First-principles data

Crystal  Space group  System  Theory  Remark  Result
Si2N2O  Cmc2_1, orthorhombic  germanium incorporated on the silicon sublattice (Ge_Si), charge -1, spin 1/2, about C1 symmetry, nucleus: Si with 1 O at 1.64 Å and 3 N at 1.67 to 1.73 Å, 3.01 Å from the atom with the most spin  DFT-HSE06  this charge is never the stable one; the isotropic part lacks core polarization  ²⁹Si HFC Axx (principal value of smallest magnitude) 4.82 MHz; median-magnitude eigenvalue of A(²⁹Si) 7.77 MHz; largest-magnitude principal value of the ²⁹Si hyperfine tensor 8.73 MHz
gaseous SeF4⁺  -  doublet, cation of: selenium tetrafluoride  ωB97X-D3(BJ)  -  ZPE 0.266 eV; lowest vibrational frequency in the harmonic approximation 189 cm⁻¹; highest harmonic vibrational frequency 848 cm⁻¹
α-cristobalite SiO2(101) terminated by 4.9 non-geminal single silanol groups per nm²  -  reaction O-Hf(NEtMe)3* + N2H4 → O-Hf(NEtMe)2(NHNH2)* + HNEtMe (co-reactant's ligand exchange; following O-H* + Hf(NEtMe)4 → O-Hf(NEtMe)3* + HNEtMe; the grafted Hf is bonded to one O and one OH of the surface), 1.63 nm² cell  rev-vdW-DF2//r²SCAN+rVV10  r2SCAN+rVV10 missed its lab check on barriers; a barrierless path may exist; a higher saddle may lie on the way; a lower path may exist; other bonds change too  activation energy of the reverse reaction starting from the adsorbed products 1.35 eV
tetragonal ZrO2  -  nickel in an interstitial position (Ni_i)  G₀W₀@r²SCAN + r²SCAN relaxation energies  a lower state may be missing; less sure for a partly filled d or f shell; the host's gap may be too narrow; not converged with the cell's size; not checked against measurements  donor level (1+/0) above Ev 4.54 eV
a 5-layer stack of WSe2 in AbA BcB CaC BcB CaC stacking  -  sites lettered from the bottom, anions in capitals  rev-vdW-DF2  not checked against measurements  VB edge position relative to E_vac on the upper side -5.116 eV; vacuum-aligned CBM (top-side vacuum reference) -4.059 eV
single Br atom on free-standing nanoporous graphene (one hexagon of six C atoms removed, 6 pore-edge atoms substituted by O)  -  -  RPBE-D3(0) on r²SCAN+rVV10 geometries  r2SCAN+rVV10 missed the one such barrier measured; partly strain, at r2SCAN+rVV10's lattice constant  saddle-point energy for passage through the sheet relative to the isolated atom 0.67 eV; energy relative to ½ Br2 (at the transition state for passing through) 1.78 eV
bare, unpassivated NiSi(010) (space group No. 62, Pnma setting, b shortest)  -  intact adsorbed W(CO)6, coverage 0.89 per nm²  r²SCAN on r²SCAN+rVV10 geometries  the thin slab distorts; the surface is metastable, as it has a lower form; a bond of the surface opens  adsorbate-modified work function 5.15 eV
GaN  -  boron in an interstitial position (B_i), in the lowest form on its migration path  DFT-r2SCAN  a rival form or path lies close; not checked against measurements  V_rel (q = +3, EF = VBM) 13.4 Å^3; Ω_rel for q = +3 with EF at the conduction-band minimum 30.5 Å^3